Calculations on cleavage of hydrogen from surface-bound CH3CH2CH2, with CH3CH2CH and H both staying adsorbed, on Al3Ti(110) terminated by aluminum with harmonic transition-state theory on RPBE//rev-vdW-DF2 yield a log10 of the forward rate constant in s⁻¹ at 200 °C of 0.4, a log10 of the forward rate constant in s⁻¹ at 300 °C of 2.6, a log10 of the forward rate constant in s⁻¹ at 400 °C of 4.1 and a log10 of the backward rate constant in site⁻¹ s⁻¹ at 300 °C and unit coverages of 6.6.
Calculations on the dissociation of adsorbed CCHCHCHC into adsorbed CHCHC and CHC on the Si-terminated TaSi2(10-12) surface with harmonic transition-state theory on r2SCAN+rVV10//rev-vdW-DF2 (remark: the same calculation in rev-vdW-DF2 missed its lab check on barriers; the surface itself rearranges) yield a log10 of the forward rate constant in s⁻¹ at 200 °C of 4.5, a log10 of the forward rate constant in s⁻¹ at 300 °C of 6.0, a log10 of the forward rate constant in s⁻¹ at 400 °C of 7.0 and a log10 of the backward rate constant in site⁻¹ s⁻¹ at 300 °C and unit coverages of -0.7.